Calculations on Li3Co2(PO4)(P2O7) [P1] (element: Li) with r2SCAN+U yield an average lithium binding energy E<sub>b</sub> of 4.59 eV/atom, an average voltage for complete lithium deintercalation of 4.59 V, a ΔV/V<sub>0</sub> on Li insertion (V<sub>0</sub> = volume of the Li-free host) of 10.3 %, an energy of the fully Li-extracted structure relative to competing phases of 89 meV/atom and a theoretical specific energy as a cathode material for lithium batteries of 905 Wh/kg.

With r2SCAN+U, we obtain for LiAl<sub>3</sub>Cr<sub>2</sub>O<sub>8</sub> [Imm2] (element: Li) an average lithium binding energy E<sub>b</sub> of 5.07 eV/atom, an average voltage for complete lithium deintercalation of 5.07 V, a ΔV/V<sub>0</sub> on Li insertion (V<sub>0</sub> = volume of the Li-free host) of 0.8 %, an energy of the fully Li-extracted structure relative to competing phases of 142 meV/atom and an average voltage for full Li extraction of 5.07 V.

Calculations on LiMgVF7 [P1] (element: Li) with r2SCAN+U yield an average lithium binding energy E<sub>b</sub> of 5.17 eV/atom, an average voltage for complete lithium deintercalation of 5.17 V, a ΔV/V<sub>0</sub> on Li insertion (V<sub>0</sub> = volume of the Li-free host) of -4.9 %, an energy of the fully Li-extracted structure relative to competing phases of 62 meV/atom and an average voltage for full Li extraction of 5.17 V.

With r2SCAN+U, we obtain for LiVPO3F4 [P1] (element: Li) an average lithium binding energy E<sub>b</sub> of 4.36 eV/atom, an average voltage for complete lithium deintercalation of 4.36 V, a ΔV/V<sub>0</sub> on Li insertion (V<sub>0</sub> = volume of the Li-free host) of 2.8 %, an energy of the fully Li-extracted structure relative to competing phases of 19 meV/atom and an average voltage for full Li extraction of 4.36 V.

With r2SCAN+U, we obtain for LiCrSi<sub>2</sub>O<sub>6</sub> pyroxene [C2/c] (element: Li) an average lithium binding energy E<sub>b</sub> of 4.58 eV/atom, an average voltage for complete lithium deintercalation of 4.58 V, a ΔV/V<sub>0</sub> on Li insertion (V<sub>0</sub> = volume of the Li-free host) of 3.0 %, an energy of the fully Li-extracted structure relative to competing phases of 115 meV/atom and an average voltage for full Li extraction of 4.58 V.

With r2SCAN+U, we obtain for Li<sub>2</sub>V<sub>5</sub>O<sub>12</sub> [P1] (element: Li) an average lithium binding energy E<sub>b</sub> of 3.53 eV/atom, an average voltage for complete lithium deintercalation of 3.53 V, a ΔV/V<sub>0</sub> on Li insertion (V<sub>0</sub> = volume of the Li-free host) of 5.1 % and an energy of the fully Li-extracted structure relative to competing phases of 60 meV/atom.

With DFT-r2SCAN, we obtain for LiCaFeF<sub>6</sub> [P4<sub>2</sub>/m] (element: Li) an average lithium binding energy E<sub>b</sub> of 5.78 eV/atom, an average voltage for complete lithium deintercalation of 5.78 V, a ΔV/V<sub>0</sub> on Li insertion (V<sub>0</sub> = volume of the Li-free host) of 1.6 %, an energy of the fully Li-extracted structure relative to competing phases of 27 meV/atom and a theoretical specific energy as a cathode material for lithium batteries of 715 Wh/kg.

Calculations on Li<sub>2</sub>Co(SO<sub>4</sub>)F<sub>2</sub> [P-1] (element: Li) with DFT-r2SCAN yield an average lithium binding energy E<sub>b</sub> of 5.24 eV/atom, an average voltage for complete lithium deintercalation of 5.24 V, a ΔV/V<sub>0</sub> on Li insertion (V<sub>0</sub> = volume of the Li-free host) of -12.2 %, an energy of the fully Li-extracted structure relative to competing phases of 200 meV/atom and an energy above hull (E<sub>hull</sub>) of the Li-free host framework of 200 meV/atom.

With DFT-r2SCAN, we obtain for Li2Co2(PO4)(P2O7) [P1] (element: Li) an average lithium binding energy E<sub>b</sub> of 4.42 eV/atom, an average voltage for complete lithium deintercalation of 4.42 V, a ΔV/V<sub>0</sub> on Li insertion (V<sub>0</sub> = volume of the Li-free host) of 8.2 %, an energy of the fully Li-extracted structure relative to competing phases of 58 meV/atom and an average voltage for full Li extraction of 4.42 V.

With DFT-r2SCAN, we obtain for Li<sub>2</sub>Ni<sub>3</sub>F<sub>12</sub> [Cmm2] (element: Li) an average lithium binding energy E<sub>b</sub> of 7.08 eV/atom, an average voltage for complete lithium deintercalation of 7.08 V, a ΔV/V<sub>0</sub> on Li insertion (V<sub>0</sub> = volume of the Li-free host) of 6.3 %, an energy of the fully Li-extracted structure relative to competing phases of 56 meV/atom and an average voltage for full Li extraction of 7.08 V.

Calculations on LiNiAsO4 [Imma] (element: Li) with r2SCAN+U yield an average lithium binding energy E<sub>b</sub> of 5.37 eV/atom, an average voltage for complete lithium deintercalation of 5.37 V, a ΔV/V<sub>0</sub> on Li insertion (V<sub>0</sub> = volume of the Li-free host) of 6.8 %, an energy of the fully Li-extracted structure relative to competing phases of 182 meV/atom and an average voltage for full Li extraction of 5.37 V.

Calculations on orthorhombic LiMnO<sub>2</sub> (element: Li) with r2SCAN+U yield an average lithium binding energy E<sub>b</sub> of 3.74 eV/atom, an average voltage for complete lithium deintercalation of 3.74 V, a ΔV/V<sub>0</sub> on Li insertion (V<sub>0</sub> = volume of the Li-free host) of 16.0 %, an energy of the fully Li-extracted structure relative to competing phases of 193 meV/atom and an average voltage for full Li extraction of 3.74 V.

With r2SCAN+U, we obtain for LiMn<sub>2</sub>GeO<sub>6</sub> [P-1] (element: Li) an average lithium binding energy E<sub>b</sub> of 4.30 eV/atom, an average voltage for complete lithium deintercalation of 4.30 V, a ΔV/V<sub>0</sub> on Li insertion (V<sub>0</sub> = volume of the Li-free host) of 8.2 %, an energy of the fully Li-extracted structure relative to competing phases of 113 meV/atom and an average voltage for full Li extraction of 4.30 V.

With r2SCAN+U, we obtain for LiFe(AsO<sub>4</sub>)F [P-1] (element: Li) an average lithium binding energy E<sub>b</sub> of 5.54 eV/atom, an average voltage for complete lithium deintercalation of 5.54 V, a ΔV/V<sub>0</sub> on Li insertion (V<sub>0</sub> = volume of the Li-free host) of 5.3 %, an energy of the fully Li-extracted structure relative to competing phases of 145 meV/atom and an average voltage for full Li extraction of 5.54 V.

With r2SCAN+U, we obtain for LiFeP<sub>2</sub>O<sub>7</sub> [C2] (element: Li) an average lithium binding energy E<sub>b</sub> of 5.77 eV/atom, an average voltage for complete lithium deintercalation of 5.77 V, a ΔV/V<sub>0</sub> on Li insertion (V<sub>0</sub> = volume of the Li-free host) of -0.2 % and an average voltage for full Li extraction of 5.77 V.

Calculations on Li<sub>5</sub>Fe<sub>3</sub>F<sub>12</sub> [P1] (element: Li) with r2SCAN+U yield an average lithium binding energy E<sub>b</sub> of 5.23 eV/atom, an average voltage for complete lithium deintercalation of 5.23 V, a ΔV/V<sub>0</sub> on Li insertion (V<sub>0</sub> = volume of the Li-free host) of 9.3 %, an energy of the fully Li-extracted structure relative to competing phases of 34 meV/atom and a theoretical specific energy as a cathode material for lithium batteries of 1630 Wh/kg.